- CaIrIn6 (P4/mmm, tetragonal): r2SCAN mean net atomic charge of Ca from Bader analysis 1.40 e, mean net atomic charge of Ir from Bader analysis -1.33 e, mean net atomic charge of In from Bader analysis -0.01 e
- NiAlAs (F-43m, cubic): r2SCAN mean net atomic charge of Ni from Bader analysis -1.22 e, mean net atomic charge of Al from Bader analysis 2.03 e, mean net atomic charge of As from Bader analysis -0.81 e
- Sc2Ru5Si3 (Cmc21): r2SCAN mean net atomic charge of Sc from Bader analysis 1.59 e, mean net atomic charge of Ru from Bader analysis -0.87 e, mean net atomic charge of Si from Bader analysis 0.39 e
- PtSiS (Pbca): r2SCAN mean net atomic charge of Pt from Bader analysis -1.17 e, mean net atomic charge of Si from Bader analysis 2.01 e, mean net atomic charge of S from Bader analysis -0.84 e
- Pd6In2B (Fm-3m, cubic): r2SCAN mean net atomic charge of Pd from Bader analysis -0.32 e, mean net atomic charge of In from Bader analysis 0.80 e, mean net atomic charge of B from Bader analysis 0.33 e
- EuCuScSeS2 (Cmcm, orthorhombic): r2SCAN mean net atomic charge of Eu from Bader analysis 1.51 e, mean net atomic charge of Cu from Bader analysis 0.35 e, mean net atomic charge of Sc from Bader analysis 1.83 e, mean net atomic charge of Se from Bader analysis -1.15 e, mean net atomic charge of S from Bader analysis -1.27 e
- Zr6RuBi2 (P-62m, hexagonal): r2SCAN mean net atomic charge of Zr from Bader analysis 1.00 e, mean net atomic charge of Ru from Bader analysis -2.58 e, mean net atomic charge of Bi from Bader analysis -1.69 e
- MgSc4S5 (I4/m, tetragonal): r2SCAN mean net atomic charge of Mg from Bader analysis 1.71 e, mean net atomic charge of Sc from Bader analysis 1.63 e, mean net atomic charge of S from Bader analysis -1.65 e
- TiNb2V (P4/mmm): r2SCAN mean net atomic charge of Ti from Bader analysis 0.78 e, mean net atomic charge of Nb from Bader analysis -0.44 e, mean net atomic charge of V from Bader analysis 0.10 e
- CsTlCeCl6 (P-31c, trigonal): r2SCAN+rVV10 mean net atomic charge of Cs from Bader analysis 0.89 e, mean net atomic charge of Tl from Bader analysis 0.79 e, mean net atomic charge of Ce from Bader analysis 2.21 e, mean net atomic charge of Cl from Bader analysis -0.65 e
- NpF4 (C2/c, monoclinic): r2SCAN+U mean net atomic charge of Np from Bader analysis 2.92 e, mean net atomic charge of F from Bader analysis -0.73 e
- Ti5Ni3 (I4/mcm, tetragonal): r2SCAN mean net atomic charge of Ti from Bader analysis 1.07 e, mean net atomic charge of Ni from Bader analysis -1.79 e
- FeCoGaAl (I-4m2): r2SCAN mean net atomic charge of Fe from Bader analysis -0.71 e, mean net atomic charge of Co from Bader analysis -1.08 e, mean net atomic charge of Ga from Bader analysis -0.03 e, mean net atomic charge of Al from Bader analysis 1.81 e
- Zr2Ta2Rh (I4/mmm, tetragonal): r2SCAN mean net atomic charge of Zr from Bader analysis 1.22 e, mean net atomic charge of Ta from Bader analysis -0.40 e, mean net atomic charge of Rh from Bader analysis -1.63 e
- La2Rh2Pd (Immm, orthorhombic): r2SCAN mean net atomic charge of La from Bader analysis 1.37 e, mean net atomic charge of Rh from Bader analysis -0.99 e, mean net atomic charge of Pd from Bader analysis -0.77 e
- Sr5Au2O8 (I4/mmm, tetragonal): r2SCAN mean net atomic charge of Sr from Bader analysis 1.59 e, mean net atomic charge of Au from Bader analysis 0.96 e, mean net atomic charge of O from Bader analysis -1.23 e
- Pb8Zr5Ti3O24 (Pm, monoclinic): r2SCAN mean net atomic charge of Pb from Bader analysis 1.39 e, mean net atomic charge of Zr from Bader analysis 2.65 e, mean net atomic charge of Ti from Bader analysis 2.31 e, mean net atomic charge of O from Bader analysis -1.31 e
- RaSe3 (P-42_1m, tetragonal): r2SCAN+rVV10 mean net atomic charge of Ra from Bader analysis 1.49 e, mean net atomic charge of Se from Bader analysis -0.50 e
- Rb3BiU3Se8 (R-3m, rhombohedral): r2SCAN+rVV10 mean net atomic charge of Rb from Bader analysis 0.80 e, mean net atomic charge of Bi from Bader analysis 1.15 e, mean net atomic charge of U from Bader analysis 1.89 e, mean net atomic charge of Se from Bader analysis -1.15 e
- MnCr2VTe6 (R3, rhombohedral): r2SCAN+rVV10 mean net atomic charge of Mn from Bader analysis 0.93 e, mean net atomic charge of Cr from Bader analysis 0.99 e, mean net atomic charge of V from Bader analysis 1.12 e, mean net atomic charge of Te from Bader analysis -0.67 e
- Fr2NaYF6 (Fm-3m, cubic): r2SCAN mean net atomic charge of Fr from Bader analysis 0.93 e, mean net atomic charge of Na from Bader analysis 0.91 e, mean net atomic charge of Y from Bader analysis 2.35 e, mean net atomic charge of F from Bader analysis -0.85 e
- SrCd(SO4)2 (P-3): r2SCAN mean net atomic charge of Sr from Bader analysis 1.73 e, mean net atomic charge of Cd from Bader analysis 1.51 e, mean net atomic charge of S from Bader analysis 4.08 e, mean net atomic charge of O from Bader analysis -1.43 e
- MnPd7 (Fm-3m, cubic): r2SCAN mean net atomic charge of Mn from Bader analysis 0.99 e, mean net atomic charge of Pd from Bader analysis -0.14 e
- CeBePuN3 (P2_1/m, monoclinic): r2SCAN mean net atomic charge of Ce from Bader analysis 1.93 e, mean net atomic charge of Be from Bader analysis 1.69 e, mean net atomic charge of Pu from Bader analysis 1.93 e, mean net atomic charge of N from Bader analysis -1.85 e
- Mg6ZnSb (Amm2, orthorhombic): r2SCAN mean net atomic charge of Mg from Bader analysis 1.23 e, mean net atomic charge of Zn from Bader analysis -2.25 e, mean net atomic charge of Sb from Bader analysis -2.55 e
- MnAmI6 (C2/m, monoclinic): r2SCAN+U+rVV10 mean net atomic charge of Mn from Bader analysis 1.19 e, mean net atomic charge of Am from Bader analysis 1.68 e, mean net atomic charge of I from Bader analysis -0.48 e
- NbCoGa (P6_3/mmc, hexagonal): r2SCAN mean net atomic charge of Nb from Bader analysis 0.94 e, mean net atomic charge of Co from Bader analysis -0.53 e, mean net atomic charge of Ga from Bader analysis -0.42 e
- NbZn3Al3 (R-3m, rhombohedral): r2SCAN mean net atomic charge of Nb from Bader analysis 0.18 e, mean net atomic charge of Zn from Bader analysis -0.31 e, mean net atomic charge of Al from Bader analysis 0.25 e
- Mg2TiRh2 (Cmmm): r2SCAN mean net atomic charge of Mg from Bader analysis 1.26 e, mean net atomic charge of Ti from Bader analysis 1.52 e, mean net atomic charge of Rh from Bader analysis -2.02 e
- PbPaF6 (Fm-3m, cubic): r2SCAN mean net atomic charge of Pb from Bader analysis 1.68 e, mean net atomic charge of Pa from Bader analysis 2.92 e, mean net atomic charge of F from Bader analysis -0.77 e
- Ni3V2Se8 (Pbam, orthorhombic): r2SCAN mean net atomic charge of Ni from Bader analysis 0.37 e, mean net atomic charge of V from Bader analysis 1.40 e, mean net atomic charge of Se from Bader analysis -0.49 e
- Sc4Co3Cu (P4/mmm, tetragonal): r2SCAN mean net atomic charge of Sc from Bader analysis 1.44 e, mean net atomic charge of Co from Bader analysis -1.48 e, mean net atomic charge of Cu from Bader analysis -1.32 e